bixbyite yttria, nitrogen-germanium pair (N(O)–Ge(Y)), charge +3, spin 1/2, on the Y site with 6 O at a mean 2.28 Å, about C1 symmetry, nucleus: Y with 5 O at 2.16 to 2.28 Å, 3.27 Å from the atom with the most spin by DD-PBE0 on HSE06 geometries (remark: the isotropic part lacks core polarization) => A_iso(⁸⁹Y) -0.42 MHz, ⁸⁹Y uniaxial hyperfine constant (A∥ − a_iso)/2 -0.32 MHz